Simulation summary

- Y3RuIn3Ge2 (space group P-62m): PBEsol+DMFT largest paramagnetic-state d-shell local moment at long times 0.054 Bohr magnetons, maximum equal-time d-shell moment 1.451 Bohr magnetons, effective mass enhancement 1.037
- Cu3Au-type CrPt₃, niobium substitutional on chromium (Nb_Cr), sublattice concentration 1/8: PBEsol+DMFT largest paramagnetic-state d-shell local moment at long times 3.740 Bohr magnetons, maximum equal-time d-shell moment 3.933 Bohr magnetons
- Co₄VZr (space group F4̄3m), neutral antisite cobalt on the vanadium sublattice (Co_V), 24 atoms/cell: PBEsol+DMFT largest paramagnetic-state d-shell local moment at long times 1.291 Bohr magnetons, maximum equal-time d-shell moment 2.285 Bohr magnetons
- CaIn₄Rh (space group Pmma), zinc substitutional on indium (Zn_In) (next to 2 Ca, 8 In and 2 Rh), sublattice concentration 1/16: PBEsol+DMFT largest paramagnetic-state d-shell local moment at long times 0.026 Bohr magnetons, maximum equal-time d-shell moment 1.116 Bohr magnetons
- Fe9AlGa2 (space group Immm): PBEsol+DMFT largest paramagnetic-state d-shell local moment at long times 2.252 Bohr magnetons, maximum equal-time d-shell moment 2.562 Bohr magnetons
- CuNi (101̄0) (space group P6₃/mmc), 4.3 Å thin film: PBEsol+DMFT largest paramagnetic-state d-shell local moment at long times 0.504 Bohr magnetons, maximum equal-time d-shell moment 1.007 Bohr magnetons, effective mass enhancement 2.657
- AuO₂Pd (space group P6₃/mmc), neutral palladium vacancy (V_Pd), 32 atoms/cell: PBEsol+DMFT largest paramagnetic-state d-shell local moment at long times 0.948 Bohr magnetons, maximum equal-time d-shell moment 1.383 Bohr magnetons
- Heusler Co₂FeIn (space group Fm3̄m): PBEsol+DMFT largest paramagnetic-state d-shell local moment at long times 2.677 Bohr magnetons, maximum equal-time d-shell moment 2.853 Bohr magnetons
- Fe7Co5Ni2 (space group P4/mmm): PBEsol+DMFT largest paramagnetic-state d-shell local moment at long times 2.540 Bohr magnetons, maximum equal-time d-shell moment 2.747 Bohr magnetons
- Ba₃Fe₂MgO₉ (space group P3̄m1), neutral barium vacancy (V_Ba) (site 2 of 2), 30 atoms/cell: PBEsol+DMFT largest paramagnetic-state d-shell local moment at long times 2.717 Bohr magnetons, maximum equal-time d-shell moment 3.012 Bohr magnetons
- Al₄CrHf (001) (space group Pmma), 19.7 Å thin film: PBEsol+DMFT largest paramagnetic-state d-shell local moment at long times 3.290 Bohr magnetons, maximum equal-time d-shell moment 3.567 Bohr magnetons
- O₁₂W₄Zr (space group I4/mmm), niobium substitutional on tungsten (Nb_W), sublattice concentration 1/8: PBEsol+DMFT largest paramagnetic-state d-shell local moment at long times 0.040 Bohr magnetons, maximum equal-time d-shell moment 1.393 Bohr magnetons
- Co₂IrRh (space group I4̄m2): PBEsol+DMFT largest paramagnetic-state d-shell local moment at long times 0.654 Bohr magnetons, maximum equal-time d-shell moment 1.625 Bohr magnetons, effective mass enhancement 1.783
- Ca₂FeO₈PtSr₂ (space group Amm2): PBEsol+DMFT largest paramagnetic-state d-shell local moment at long times 3.745 Bohr magnetons, maximum equal-time d-shell moment 3.888 Bohr magnetons
- ScMnNi4 (space group F-43m), Cu substituting for Ni, 1 in 16: PBEsol+DMFT largest paramagnetic-state d-shell local moment at long times 3.784 Bohr magnetons, maximum equal-time d-shell moment 3.891 Bohr magnetons
- Al₂Cu₄MnZn (space group P4/mmm): PBEsol+DMFT largest paramagnetic-state d-shell local moment at long times 3.090 Bohr magnetons, maximum equal-time d-shell moment 3.317 Bohr magnetons
- La4Ni3O8 (space group I4/mmm): PBEsol+DMFT largest paramagnetic-state d-shell local moment at long times 0.491 Bohr magnetons, maximum equal-time d-shell moment 1.062 Bohr magnetons
- Al₂Fe₈Si (001) (space group C2/m), 5.3 Å thin film: PBEsol+DMFT largest paramagnetic-state d-shell local moment at long times 2.532 Bohr magnetons, maximum equal-time d-shell moment 2.730 Bohr magnetons
- KMnSbI6 (space group P312), (11-20) surface, 7.6 Å film: PBEsol+DMFT largest paramagnetic-state d-shell local moment at long times 4.862 Bohr magnetons, maximum equal-time d-shell moment 4.876 Bohr magnetons
- BaRuP (space group P4/nmm): PBEsol+DMFT largest paramagnetic-state d-shell local moment at long times 0.065 Bohr magnetons, maximum equal-time d-shell moment 1.424 Bohr magnetons, effective mass enhancement 1.043
- C₂P₂TiV₃ (space group P3m1): PBEsol+DMFT largest paramagnetic-state d-shell local moment at long times 0.097 Bohr magnetons, maximum equal-time d-shell moment 1.770 Bohr magnetons, effective mass enhancement 1.171
- MoSi7C8 (space group I-4m2), neutral C vacancy (next to 1 Mo and 3 Si), 32-atom cell: PBEsol+DMFT largest paramagnetic-state d-shell local moment at long times 1.142 Bohr magnetons, maximum equal-time d-shell moment 2.056 Bohr magnetons
- CrGa₂Sb₂ (space group Ibam): PBEsol+DMFT largest paramagnetic-state d-shell local moment at long times 2.180 Bohr magnetons, maximum equal-time d-shell moment 2.776 Bohr magnetons
- CoNi₄Pt₂ (space group C2/m): PBEsol+DMFT largest paramagnetic-state d-shell local moment at long times 1.283 Bohr magnetons, maximum equal-time d-shell moment 1.780 Bohr magnetons, effective mass enhancement 2.433
- inverse Heusler AlCoFe₂, germanium substitutional on aluminum (Ge_Al), sublattice concentration 1/8: PBEsol+DMFT largest paramagnetic-state d-shell local moment at long times 2.364 Bohr magnetons, maximum equal-time d-shell moment 2.636 Bohr magnetons
- Nb₃S₆Ti (space group P6₃22), vanadium substitutional on titanium, sublattice concentration 1/4: PBEsol+DMFT largest paramagnetic-state d-shell local moment at long times 2.157 Bohr magnetons, maximum equal-time d-shell moment 2.521 Bohr magnetons
- Ni₃Si₂Zn (space group P6/mmm), neutral zinc vacancy (V_Zn), 36 atoms/cell: PBEsol+DMFT largest paramagnetic-state d-shell local moment at long times 0.061 Bohr magnetons, maximum equal-time d-shell moment 0.957 Bohr magnetons
- FeGe₄La₂ (010) (space group Amm2), 8.7 Å thin film: PBEsol+DMFT largest paramagnetic-state d-shell local moment at long times 1.194 Bohr magnetons, maximum equal-time d-shell moment 2.009 Bohr magnetons, effective mass enhancement 1.721
- CuO₆PtSr₃ (space group C2/c), chromium substitutional on platinum (Cr_Pt), sublattice concentration 1/4: PBEsol+DMFT (remark: not the ground state) largest paramagnetic-state d-shell local moment at long times 2.805 Bohr magnetons, maximum equal-time d-shell moment 3.020 Bohr magnetons
- L21 AlCo₂Fe, cadmium substitutional on cobalt (Cd_Co), sublattice concentration 1/16: PBEsol+DMFT largest paramagnetic-state d-shell local moment at long times 2.524 Bohr magnetons, maximum equal-time d-shell moment 2.743 Bohr magnetons
- SrRhPF (space group P4/nmm): PBEsol+DMFT largest paramagnetic-state d-shell local moment at long times 0.103 Bohr magnetons, maximum equal-time d-shell moment 1.149 Bohr magnetons
- D03 Fe₃Ge, gold substitutional on iron (Au_Fe) (next to 8 Fe), sublattice concentration 1/24: PBEsol+DMFT largest paramagnetic-state d-shell local moment at long times 2.359 Bohr magnetons, maximum equal-time d-shell moment 2.615 Bohr magnetons